DFT results

When TaAs (I4₁md) is calculated with PBE, the magnetic moment is 0.0 μB/atom.
We ran r2SCAN on GaAu₃ (Cmcm) and found that its magnetic moment is 0.0 μB/atom.
When MnLaCaO₄ (I4mm) is calculated with r²SCAN+U (remark: the magnetic order is undecided), the magnetic moment is 0.6 μB/atom.
When LiYB₄H₁₆ (P4̄2m) is calculated with r²SCAN+rVV10, the magnetic moment is 0.0 μB/atom.
When CuLaCa (P2₁/m) is calculated with r2SCAN, the magnetic moment is 0.2 μB/atom.
When VCl₂ (P3̄1c) is calculated with r²SCAN+rVV10, the magnetic moment is 0.0 μB/atom.
When CsFeCl4 (C2/m) is calculated with r²SCAN+U+rVV10, the magnetic moment is 0.0 μB/atom.
When Mn₃Mg₂CuO₈ (C2/m) is calculated with r2SCAN, the magnetic moment is 0.0 μB/atom.
When BaNa₁₂Cs₄ (P6̄m2) is calculated with r2SCAN, the magnetic moment is 0.1 μB/atom.
We ran r2SCAN on NbO₂F (P6/mmm) and found that its magnetic moment is 0.0 μB/atom.
When Föppl-structure Li₂O₂ is calculated with r2SCAN, the magnetic moment is 0.0 μB/atom.
When Mg₂CaAs₂ (P3̄m1) is calculated with r²SCAN+rVV10, the magnetic moment is 0.0 μB/atom.
When Na2Y3CuGe3 (Amm2) is calculated with r2SCAN, the magnetic moment is 0.0 μB/atom.
When CaCN₂ (Cmc2₁) is calculated with r2SCAN, the magnetic moment is 0.0 μB/atom.
When AgBaSe₂ (C2/m) is calculated with HSEsol, the magnetic moment is 0.0 μB/atom.
We ran r²SCAN+rVV10 on SrCs₂I₄ (I4̄2d) and found that its magnetic moment is 0.0 μB/atom.
We ran PBE on Ta2AlB6 (P6/mmm) and found that its magnetic moment is 0.0 μB/atom.
When Ni₂TiSc₃ (Fd3̄m) is calculated with r2SCAN, the magnetic moment is 0.0 μB/atom.
We ran r2SCAN on SnTcTi₂ (Fm3̄m) and found that its magnetic moment is 0.1 μB/atom.
We ran r2SCAN on CoFe₃Mn₂ (P4/nmm) and found that its magnetic moment is 0.0 μB/atom.
We ran r²SCAN+U on AlMnBeO₄ (Pnma) and found that its magnetic moment is 0.0 μB/atom.
When PBrCl₃ (P2₁) is calculated with r²SCAN+D4, the magnetic moment is 0.0 μB/atom.
When RuNi₃Na₂O₈ (P1̄) is calculated with r²SCAN+U, the magnetic moment is 0.0 μB/atom.
When BaLiSeF (P4/nmm) is calculated with r²SCANh, the magnetic moment is 0.0 μB/atom.
When LuEuN₂ (P4/mmm) is calculated with r2SCAN, the magnetic moment is 1.5 μB/atom.
When CoRe₆B₂ (Pbcn) is calculated with r2SCAN, the magnetic moment is 0.0 μB/atom.
When VLiO₃ (R3c) is calculated with PBE, the magnetic moment is 0.0 μB/atom.
We ran HSEsol on AlInTe₃ (Cc) and found that its magnetic moment is 0.0 μB/atom.
We ran r2SCAN on SnGaLiF₆ (Pc) and found that its magnetic moment is 0.0 μB/atom.
We ran r2SCAN on IrCu₃La₄O₁₂ (P1̄) and found that its magnetic moment is 0.1 μB/atom.
When NaZnNiF6 (P1) is calculated with r²SCAN+U, the magnetic moment is 0.1 μB/atom.
When Tl₆Ni₅O₁₈P₄ (P1̄) is calculated with r²SCAN+U (remark: the magnetic order is undecided), the magnetic moment is 0.1 μB/atom.